Computed values

Task: estimate the binary-encounter-Bethe (BEB) theory on Hartree-Fock orbitals with an ωB97M-V threshold result for gaseous RuMe4 (name: tetramethylruthenium) (remark: not checked against measurements; Hartree-Fock's electronic state may differ from DFT's; may be too high, from the shift of the highest orbital).
Answer: ⟨σ_ion v⟩ for Maxwellian electrons at kT_e = 2 eV 1.5e-15 m³/s, ⟨σ_ion v⟩ for Maxwellian electrons at kT_e = 3 eV 8e-15 m³/s, ⟨σ_ion v⟩ for Maxwellian electrons at kT_e = 5 eV 3.8e-14 m³/s and ⟨σ_ion v⟩ for Maxwellian electrons at kT_e = 10 eV 1.6e-13 m³/s

Q: What does HSE06 (relaxed in HSE06) give for interstitial O in amorphous Ga-Zn oxide (Ga:Zn = 1:5) (at a site where it rests at charge 0 as a peroxide ion, with O bonded to Zn at 2.01 Å, Zn at 2.05 Å, Zn at 2.08 Å, and O bonded to Zn at 2.00 Å, Zn at 2.14 Å) (remark: a learned potential made the glass; not checked against measurements, and a related check on crystals missed; one site in one model; includes a lasting rearrangement of the glass)?
A: The transition level (0/2-) above Ev is 1.46 eV.

Q: What does rev-vdW-DF2 give for bond scission in adsorbed SiH2SiH2 to give 2 SiH2* on the Ni/Si-terminated surface of NiSi(111)?
A: The TS bond distance of the cleaving Si–Si bond is 2.97 angstrom, the magnitude of the imaginary frequency at the transition state in the rigid-slab approximation is 70 cm-1, the net charge on the adsorbate at the saddle point (Bader partitioning) is 0.23 e and the ZPE difference between transition state and initial state is -0.02 eV.

Task: estimate the r2SCAN + a Boltzmann size-effect model result for L12 NbZn3 [Pm-3m] ((001) top surface, current in that plane and perpendicular to [100], single crystal with fully diffuse surfaces) (remark: not checked against measurements; its bulk resistivity comes from a calculation that missed its lab check).
Answer: thin-film resistivity at 295 K and 5 nm thickness 23.4 uOhm cm, thin-film resistivity at 295 K and 10 nm thickness 18.3 uOhm cm and thin-film resistivity at 295 K and 20 nm thickness 15.1 uOhm cm

Q: What does r2SCAN+rVV10 give for a polar o-phase (Pca21) HfO2 (101) film with 12 layers of metal ions and vacuum on both sides (polar axis c, with 3 H2O taken up on each face and 1 × (H⁺ taken off on the positive face and H⁺ added on the negative face) per 36 Å² cell) (remark: not checked against measurements)?
A: The cation interlayer relaxation Δd_7,8 vs. bulk (counted from the P+ surface) is -0.2 %, the cation interlayer relaxation Δd_8,9 vs. bulk (counted from the P+ surface) is 0.0 %, the cation interlayer relaxation Δd_9,10 vs. bulk (counted from the P+ surface) is -0.3 %, the cation interlayer relaxation Δd_10,11 vs. bulk (counted from the P+ surface) is 0.3 % and the cation interlayer relaxation Δd_11,12 vs. bulk (counted from the P+ surface) is -2.1 %.

Task: estimate the r2SCAN meta-GGA result for R3m InGaZnO4 with 25% of the Zn atoms replaced by Nb (3.1×10²¹ cm⁻³) (crystal with Ga and Zn in separate layers, periodic array of neutral dopants, at the undoped r2SCAN lattice) (remark: not checked against measurements).
Answer: average linear lattice strain if the cell were allowed to relax 1.085 %, lattice strain Δc/c₀ at zero stress 1.515 %, strain normal to the c axis if the cell were allowed to relax 0.870 %, dopant-induced linear strain normalized to dopant density 3.54 Å^3 and calculated bandgap variation arising from impurity-induced lattice strain alone -0.136 eV

Task: estimate the rev-vdW-DF2 result for Ta_B defect in a freestanding h-BN monolayer.
Answer: stable defect charge q (EF = midgap) 0.00 e

Q: What does LAK on r2SCAN geometries give for an In atom (bonded to 5 O; 2.63 Å from the defect) at an O vacancy (charge 0; the missing O was bonded to 3 In; nearest metals In at 1.8 Å, In at 2.0 Å, In at 2.6 Å, Ga at 3.4 Å and Ga at 4.0 Å) in amorphous In-Ga-Zn-O (In:Ga:Zn = 1:2:1) (remark: such values missed their lab check, which had only other elements; a learned potential made the glass; includes a lasting rearrangement of the glass)?
A: The ¹¹⁵In quadrupolar coupling constant C_Q is -279 MHz.